DFT results

With GGA-PBEsol, we obtain for Nb2W2C3 (I4/mmm, #139) a cell length a of 4.339 Å, a c of 8.752 Å, a density of 11.88 g/cm^3 and an average nearest-neighbor distance ⟨d_NN⟩ of 2.126 Å. With GGA-PBEsol, we obtain for Ag2CuSn (I-4m2, #119) a density of 9.823 g/cm^3, an average nearest-neighbor distance ⟨d_NN⟩ of 2.854 Å, a cell length a of 4.134 Å, a c of 7.875 Å and a ⟨d_NN⟩ (Sn site, 12-fold coordination) of 2.877 Å.